Calculated properties

aqueous-phase HF attack that cleaves the Y–O bond of the Y-silicate model cluster Y(OH)2(H2O)-OSi(OH)3, 3 further explicit waters, etchant at 1 mol/L, a path on which the metal first binds the new group / ωB97M-V/C-PCM//B3LYP-D4 (remark: this method missed its lab check; the metal has fewer neighbors than in many solids, so may react far more easily than its film; the metal may hold too few waters; ωB97M-V's barriers on metals are below measured ones; forms with a further bridge, which can be much lower, were left out) / effective activation Gibbs energy at 25 °C (maximum rise above the lowest preceding minimum, reactants included) 50.7 kJ mol⁻¹ / log10 of the pseudo-first-order Eyring rate constant per bond in s⁻¹ at 25 °C and 1 mol/L etchant 3.9
TiO2:Ga (rutile, 2 Ga_Ti + 1 V_O in 8 f.u.), lowest arrangement found, (110) film clamped to the lattice of RuO2, space group P1, the ideal rutile cell's axes a ≤ b / PBEsol (remark: the same calculation in PBEsol on the r2SCAN+rVV10 structure missed its lab check; for one orientation of the dopants) / clamped-ion permittivity ε_∞,a 6.04 / ion-clamped dielectric constant along b 6.20 / cc component of the high-frequency dielectric tensor ε_∞ 6.94
the reaction SiI(CH3)3* → SiI(CH3)2* + CH3* on Cu(111) / r2SCAN+rVV10//rev-vdW-DF2 (remark: not checked against measurements; an adsorbate has partly split) / reaction energy for separately adsorbed reactants and products -0.10 eV
Ga-Zn-O in the amorphous phase (Ga:Zn at. ratio 1:5), Zn atom (bonded to 4 O at 1.86 to 2.06 Å), defect-free, quenched sample 2 / r2SCAN with semicore states (remark: such values missed their lab check; a learned potential made the glass) / ⁶⁷Zn C_Q 27.4 MHz
S_ad on free-standing ML h-BN / r2SCAN+rVV10+SOC (remark: such values missed their lab check) / acceptor level (0/−) above E_v 3.06 eV / CTL (0/-1) w.r.t. vacuum -2.98 eV
L10 TiGa in P4/mmm, tetragonal, r2SCAN structure / PBEsol + Boltzmann transport with a constant relaxation time (remark: the same calculation in r2SCAN missed its lab check on Hall coefficients for a constant mean free path) / 295 K ordinary Hall coeff. (low field, B along a, − for electrons, + for holes) -0.829 ×10⁻¹⁰ m³/C / low-field ordinary Hall coeff. (295 K, B ∥ c, n-type negative) -1.23 ×10⁻¹⁰ m³/C / direction-averaged initial slope dρ_H/dB of the ordinary Hall resistivity at 295 K (negative if electron-like) -0.963 ×10⁻¹⁰ m³/C
an interstitial H2 molecule in amorphous InGaZnO4 of low density (4.75 g/cm³) / DD-PBE0 (remark: a learned potential made the glass; not checked against measurements) / scatter (one standard deviation) among sites beside voids of the lowest single-step reaction barrier from H2 to one H on a metal atom and an OH group in charge state 0 0.07 eV
bare (100) face of TiN, (benzene)(1,3-cyclohexadiene)ruthenium adsorbed on a full inhibitor layer of butanethiol (bound by BuSH → C4H9S* + ½ H2; 5.6 per nm²), less one molecule per cell,, 1.78 nm² cell / transition-state theory on r2SCAN+rVV10 (remark: not checked against measurements; the reference layer relaxed to a lower form; with estimated vibrations) / 150 °C rate constant for desorption as the intact molecule, as log10(k/s⁻¹) 11.9
β-Si3N4, point defect P_{N}, on the N site with 3 Si neighbours at a mean 1.74 Å, net spin 0 μB at charge 0 and 1 μB at charge -1 / r2SCAN (remark: one charge is never the lowest (negative U); such barriers missed their lab check, and real ones can be far lower) / height of the crossing point above the initial-state minimum in the configuration coordinate diagram, hole capture at q = -1 1.59 eV
atomic N adsorbed on aminated monoclinic HfO2(001), with 3.8 bridging NH2 and 3.8 bridging OH per nm², coverage 0.95 per nm², reacted: N2H2 (with NH2 from the surface, on Hf) / RPBE-D3//r2SCAN+rVV10 (remark: not checked against measurements; the surface is metastable, as it has a lower form; other products may be lower) / energy of reactive adsorption from the gas phase, negative for exothermic adsorption -2.91 eV
a 3-atom Mo cluster on α-cristobalite SiO2(101) with 4.9 F per nm², unreacted with the surface / PBEsol (remark: the same calculation in r2SCAN+rVV10 missed its lab check; rests on an intact structure that is metastable against reacting with the surface; the program warned about an electronic state; the flat form isn't level) / energy of the heaped or upright form less the flat-lying form 0.99 eV
Rh, silicon–vacancy pair moving on the rhodium sublattice, path: the lowest for long-range travel / RPBE (remark: the same calculation in PBEsol missed its lab check) / lowest eigenvalue of the saddle-point elastic dipole tensor relative to the orientation-averaged ground state (positive for lattice expansion) 0.0 eV / intermediate principal value of the saddle-point elastic dipole tensor relative to the orientation-averaged ground state (positive = expansive) 2.9 eV / largest eigenvalue of ΔP_ij = P_ij(saddle) − ⟨P_ij(ground state)⟩ averaged over orientations (positive for lattice expansion) 9.9 eV
non-crystalline SiCN hydrogenated to 39 at.% H (cell formula Si36N22C28H54), reaction Si-CH3 + H2S → Si-SH + CH4 of one molecule with one Si-CH3 bond, at one 1.85 Å bond picked as typical, with the attacked Si bonded to 1 H, 2 N and 1 C, and the leaving C to 3 H and 1 Si at angles of 110°, 111° and 111° to the bond, at the transition state / r2SCAN+rVV10 (remark: the glass is a bond-switching model) / partial charge of the attacked silicon from Bader analysis 2.88 e / partial charge (Bader) on the leaving C -0.45 e / net Bader charge on the reacting molecule's S -0.51 e / QTAIM charge of the transferred H atom 0.00 e
complexation equilibrium [Zn(C2H4NO2)(H2O)4]⁺ + C2H4NO2⁻ ⇄ [Zn(C2H4NO2)2(H2O)2] + 2 H2O in water, ligand, in any protonation state: glycinate / ωB97M-V/SMD//B3LYP-D4 with 12 explicit outer waters (remark: this method missed its lab check; the method's mean absolute error on like measurements is 1.8 log units) / log10 of the stability constant at 25 °C 4.3 / Δ_rG° at 25 °C -24.4 kJ mol⁻¹
diamond cubic Si in Fd-3m, C on Si's site next to In on Si's site, charge -1, C3v symmetry, atom: the defect's C, with 3 Si and 1 In as neighbours / r2SCAN / largest principal self-force constant with all other atoms frozen 16.7 eV/Å² / on-site force constant along the intermediate principal axis (all other atoms fixed) 16.4 eV/Å² / lowest eigenvalue of the single-atom Hessian (all other atoms frozen) 10.9 eV/Å²
polar orthorhombic (Pca21) Hf0.25Zr0.75O2, stress-free, one quasi-random Zr24Hf8O64 cell, uniform polarization reversal with the polar and spacer layers swapping roles / r2SCAN+rVV10 (remark: not checked against measurements; another path to the same state is lower) / ferroelectric switching barrier 102.7 meV per formula unit